DFT results

an N dangling bond (backed by three Ga) with added F near the interface of SiO2 on the polar faces of GaN, 1.1 Å into the GaN from interface 2, the N face, (000-1), of GaN against SiO2
functional: r2SCAN meta-GGA
remark: one site in one model; a metastable level in HSE06; a lower structure may be missing; the carrier is trapped on other atoms nearby; the same calculation in HSE06 missed its lab check
+1/0 trap level above the GaN valence band edge: 0.06 eV

silicon on the nitrogen site near the interface of Si3N4 on polar-face GaN, at a depth of 3.9 Å in GaN, measured from interface 1 between its Ga face (0001) and Si3N4
functional: r2SCAN meta-GGA
remark: one site in one model; a metastable level in HSE06; the same calculation in HSE06 missed its lab check
0/-1 trap level above the GaN valence band edge: 1.42 eV

an O vacancy near the interface of Al2O3 on GaN(0001), 1.1 Å into the amorphous Al2O3 from interface 2, the N face, (000-1), of GaN against Al2O3
functional: HISS
remark: one site in one model; a nearby site is lower; a lower state of another sort isn't counted; a lower structure may be missing; the same calculation in HSE06 missed its lab check
+2/+1 trap level above the GaN valence band edge: 1.68 eV

an Al vacancy near the interface of pseudomorphic Al0.25Ga0.75N on GaN(0001), 4.2 Å into the Al0.25Ga0.75N from interface 1, the Ga face, (0001), of GaN against Al0.25Ga0.75N, at a site bonded to 4 N
functional: HISS
remark: one site in one model; the defect moves or rebonds away from this site; the same calculation in HSE06 missed its lab check
+4/+3 trap level above the GaN valence band edge: 0.53 eV
+3/+2 trap level above the GaN valence band edge: 1.54 eV
+2/0 trap level above the GaN valence band edge: 0.96 eV

•N≡Ga3 dangling bond with an added H, near the interface of Al2SiO5 on GaN(0001), at a depth of 1.2 Å in GaN, measured from interface 2 between its N face (000-1) and Al2SiO5
functional: HISS
remark: one site in one model; a metastable level in HSE06; a lower structure may be missing; the carrier is trapped on other atoms nearby; the same calculation in HSE06 missed its lab check
+1/0 trap level above the GaN valence band edge: 1.36 eV

an O vacancy near the interface of HfO2 on GaN(0001), 0.8 Å into the amorphous HfO2 from interface 1, the Ga face, (0001), of GaN against HfO2
functional: TASK
remark: one site in one model; one charge is only metastable; the glass itself may hold the carrier; includes a wider rearrangement of the stack; the same calculation in HSE06 missed its lab check
0/-1 trap level above the GaN valence band edge: 3.90 eV
0/-2 trap level above the GaN valence band edge: 3.97 eV